Computed values

| crystal | space group | theory | result |
|---|---|---|---|
| Mg2TiPd3 | P4/mmm | r²SCAN | states at the Fermi level per eV per atom of its element (Ti 3d) 1.81; states at the Fermi level per eV per atom of its element (Pd 4d) 0.29 |
| Na3LiZn2H8 | P-3m1 | r²SCAN | mean Bader charge (Na) 0.87 e; mean Bader charge (Li) 0.88 e; mean Bader charge (Zn) 0.61 e; mean Bader charge (H) -0.59 e |
| Cs2AgCeBr6 | Fm-3m | r²SCAN+U | bulk over shear modulus 2.81; longitudinal sound speed 2.80 km/s; transverse sound speed 1.37 km/s; mean sound speed 1.54 km/s; Debye temperature 137 K; minimum lattice thermal conductivity 0.27 W/(m K) |
| BaLaCoO4 | P212121 | r²SCAN+U | Neel temperature 14 K; mean field temperature 74 K; Curie Weiss temperature -83 K |